First-principles data

G0W0@HSE06 run on MgNi2O4 (I41/amd) finished: least direct gap within one spin by G0W0 from HSE06 = 2.58 eV, splitting of the conduction edge between the spins by G0W0 from HSE06 = 0.62 eV, band gap by G0W0 from HSE06 = 2.21 eV, splitting of the valence edge between the spins by G0W0 from HSE06 = 0.87 eV